## trigonal BiLa2KO6 (P-3m1)
DFT (r2SCAN) results
theoretical density: 6.50 g/cm^3
energy relative to competing phases: 161 meV atom⁻¹
atomisation energy per atom: 5.17 eV atom⁻¹

## orthorhombic CuYBaS3 (Cmcm)
DFT (r2SCAN) results
static dielectric constant: 14.1